First-principles data

Crystal  Space group  Functional  Result
orthorhombic LiCe2N3  Immm, no. 71  DFT-r2SCAN  m*h,b 0.49 m_0; hole effective mass along a 2.3 m_0; hole effective mass along c 2.4 m_0
rhombohedral Rb2K2CdAs2  R-3m, no. 166  r2SCAN+rVV10  ab-plane hole mass 2.1 m_0; hole effective mass along c 3.8 m_0
Na3ScMo2O6  C2/m  r2SCAN+U  effective hole mass along a direction 11° from the a axis 2.6 m_0; m*h,b 3.6 m_0; valence-band hole effective mass at an angle of 11° to the reciprocal axis c* 5.0 m_0
Ba2MgHfSe5  Cmc21  r2SCAN+rVV10  m*h,b 1.0 m_0; hole effective mass along c 1.5 m_0; hole effective mass along a 2.1 m_0
tetragonal Li4CaN2  I41/amd, no. 141  DFT-r2SCAN  ab-plane hole mass 2.3 m_0
monoclinic InVO4  C2/m, no. 12  DFT-r2SCAN  m*h,b 1.4 m_0; effective hole mass along a direction 17° from the a axis 4.6 m_0; valence-band hole effective mass at an angle of 17° to the reciprocal axis c* 11 m_0
Na3La3PaS8  R-3m  r2SCAN+rVV10  ab-plane hole mass 41 m_0
emplectite (BiCuS2)  -  r2SCAN+rVV10  hole effective mass along a 1.8 m_0; m*h,b 2.1 m_0; hole effective mass along c 3.8 m_0